Computed values

* WPtAl (space group P4/nmm): HSE06 (remark: doubtful: it includes the strain energy of another functional's geometry) formation energy -0.38 eV/atom
* RhPdCuAl (space group F-43m), +3% biaxial strain in the (111) plane: HSE06 calculated band gap 0.00 eV